Simulation summary

Zn substituting for Rh at the Σ3 (111)[1-10] symmetric tilt grain boundary in CsCl-type RhAl, substituting on the most open Rh site, one solute atom per 0.61 nm² by r2SCAN meta-GGA (remark: not checked against measurements) => solute binding energy relative to a substitutional site in bulk RhAl, negative if bound -0.71 eV